Task: estimate the r2SCAN+rVV10 with HSE06 band edges result for the tetragonal Ba2ZrS4(001)/orthorhombic MgGeN2(100) interface.
Answer: VBO (Ba2ZrS4 relative to MgGeN2) -0.10 eV and CBO (Ba2ZrS4 relative to MgGeN2) -2.91 eV

Q: What does r2SCAN+rVV10 give for a film of tetragonal Nb4O5(100) on tetragonal AlInP2(100) [zincblende (110)]?
A: The shortest film–substrate distance is 1.77 Å and the interface dipole is -1.16 eV.

Q: What does a dielectric-dependent hybrid + spin-orbit coupling give for the BaxPb1−xTiO3 (x = 0.5)/KNbxSb1−xO3 (x = 0.75) heterojunction on SrTiO3(001)?
A: The VBO (Ba0.5Pb0.5TiO3 relative to KNb0.75Sb0.25O3) is 1.351 eV, the calculated bandgap of Ba0.5Pb0.5TiO3 is 2.465 eV and the calculated bandgap of KNb0.75Sb0.25O3 is 3.339 eV.

Q: What does r2SCAN+rVV10 give for a film of cubic MgO(100) on hexagonal Ti(10-10) (remark: this method missed its lab check)?
A: The film ε∞,zz (z along the surface normal) is 3.02.

Task: estimate the r2SCAN+rVV10 result for a film of orthorhombic Hf3AlN(010) on cubic YMg(110).
Answer: work of separation W_sep 2.75 J m⁻², shortest film–substrate distance 2.94 Å and work function difference (Hf3AlN minus YMg) 0.62 eV

Q: What does r2SCAN+rVV10 give for P-6m2 MoP(0001) on C2/c Y2MoO6(110) (remark: this method failed a lab check: work of separation)?
A: The work of separation W_sep is 1.96 J m⁻².

Task: estimate the r2SCAN+rVV10 with HSE06 band edges result for the cubic AlAs(110)/tetragonal InGaP2(112) [zincblende (110)] interface (remark: not checked against measurements).
Answer: VBO (AlAs relative to InGaP2) -0.20 eV and CBO (AlAs relative to InGaP2) 0.00 eV

Task: estimate the r2SCAN+rVV10 result for a film of tetragonal BaNb4O6(100) on orthorhombic BiInO3(110).
Answer: shortest film–substrate distance 1.82 Å and interface dipole -0.57 eV

Task: estimate the r2SCAN+rVV10 result for a film of rhombohedral BaTiO3(11-20) on cubic AlP(110).
Answer: work of separation W_sep 1.76 J m⁻², shortest film–substrate distance 1.83 Å and interface dipole -2.21 eV

Task: estimate the r2SCAN result for a film of largely disordered Ti3La on a-ZrO2 (remark: a learned potential made the glass).
Answer: workfunction of the detached gate metal 3.104 eV and unrelaxed work of adhesion 4.738 J m⁻²

Q: What does r2SCAN+rVV10 with HSE06 band edges give for Ni(001) bonded to LaAlO3(10−10)?
A: The electron barrier height is 2.08 eV.

Task: estimate the a dielectric-dependent hybrid + spin-orbit coupling result for the β-Al1.25In0.5Ga0.25O3/β-Al1.5In0.25Ga0.25O3 heterojunction on β-Ga2O3(001).
Answer: CBO (β-Al1.5In0.25Ga0.25O3 relative to β-Al1.25In0.5Ga0.25O3) 0.467 eV, calculated bandgap of β-Al1.25In0.5Ga0.25O3 5.597 eV and calculated bandgap of β-Al1.5In0.25Ga0.25O3 6.210 eV

Q: What does r2SCAN+rVV10 give for a film of cubic Na2Se(111) on rhombohedral GeSb2Te4(0001)?
A: The work of separation W_sep is 0.25 J m⁻², the shortest film–substrate distance is 3.13 Å and the interface dipole is -0.53 eV.

Task: estimate the r2SCAN+rVV10 with HSE06 band edges result for I4/mmm Bi2O2Se(101) on Fm-3m CaF2(111).
Answer: VBO (Bi2O2Se relative to CaF2) 4.97 eV

Task: estimate the dielectric-dependent PBE0 result for an a-BeO gate dielectric on Ge (remark: a learned potential made the glass; this method failed its lab check).
Answer: calculated Eg,ins 8.335 eV

Task: estimate the r2SCAN result for a film of crystalline W3HfC4 on a-ZrO2 (remark: a learned potential made the glass; this method failed its lab check).
Answer: Φm,eff 3.955 eV